DFT results

gaseous W(CO)4⁺, doublet, cation of: tetracarbonyltungsten / ωB97X-D3(BJ) / shortest W-C distance (center to ligand): 1.986 Å / longest W-C distance (center to ligand): 2.104 Å / smallest C-W-C angle: 84 degrees / largest C-W-C angle: 178 degrees
gaseous W(CO)4(SMe2)⁺, doublet, cation of: tetracarbonyl(dimethyl sulfide)tungsten / ωB97X-D3(BJ) / shortest W-C distance (center to ligand): 2.045 Å / longest W-C distance (center to ligand): 2.066 Å / W-S distance: 2.333 Å / smallest C-W-C angle: 90 degrees / largest C-W-C angle: 179 degrees / smallest C-W-S angle: 90 degrees
gaseous WCp(CO)⁺, triplet, cation of: carbonyl(cyclopentadienyl)tungsten / ωB97X-D3(BJ) / shortest W-C distance (center to ligand): 2.021 Å / longest W-C distance (center to ligand): 2.332 Å / C-W-Cp angle: 114 degrees
gaseous W(CO)4(PH3), name: tetracarbonyl(phosphine)tungsten / ωB97X-D3(BJ) / shortest W-C distance (center to ligand): 1.936 Å / longest W-C distance (center to ligand): 2.051 Å / W-P distance: 2.460 Å / smallest C-W-C angle: 89 degrees / largest C-W-C angle: 177 degrees / smallest C-W-P angle: 90 degrees
gaseous W(CO)4 / PBE0-D3(BJ) / shortest W-C distance (centre to ligand): 1.912 Å / longest W-C distance (centre to ligand): 2.030 Å / intrinsic atomic orbital charge on the central W: 0.26 e / Bader charge on the central W: 1.35 e
gaseous WCp(CO)2(NO)⁺, doublet, cation of: dicarbonyl(cyclopentadienyl)(nitrosyl)tungsten / ωB97X-D3(BJ) / shortest W-C distance (center to ligand): 2.087 Å / longest W-C distance (center to ligand): 2.366 Å / W-N distance: 1.819 Å / C-W-C angle: 96 degrees / smallest C-W-Cp angle: 122 degrees / largest C-W-Cp angle: 123 degrees
gaseous W(CO)2(NH3), name: amminedicarbonyltungsten / ωB97X-D3(BJ) / shortest W-C distance (center to ligand): 1.905 Å / longest W-C distance (center to ligand): 1.949 Å / W-N distance: 2.292 Å / C-W-C angle: 72 degrees / smallest C-W-N angle: 125 degrees / largest C-W-N angle: 163 degrees
gaseous W(CO)5(OH2)⁻, doublet, in loosely held pieces, anion of: aquapentacarbonyltungsten / ωB97X-D3(BJ) / shortest W-C distance: 1.951 Å
gaseous WEt5 / PBE0-D3(BJ) / shortest W-C distance (centre to ligand): 2.123 Å / longest W-C distance (centre to ligand): 2.153 Å / intrinsic atomic orbital charge on the central W: 1.25 e / Bader charge on the central W: 1.89 e
gaseous W(CO)5(N2) / PBE0-D3(BJ) / shortest W-C distance (centre to ligand): 1.999 Å / longest W-C distance (centre to ligand): 2.045 Å / W-N distance (centre to ligand): 2.115 Å / intrinsic atomic orbital charge on the central W: 0.21 e / Bader charge on the central W: 1.56 e
gaseous WCpH2, name: (cyclopentadienyl)dihydridotungsten / ωB97X-D3(BJ) (remark: a ground state's spin is unsure) / shortest W-C distance (center to ligand): 2.318 Å / longest W-C distance (center to ligand): 2.364 Å / W-H distance (center to ligand): 1.766 Å / smallest Cp-W-H angle: 131 degrees / largest Cp-W-H angle: 132 degrees / H-W-H angle: 97 degrees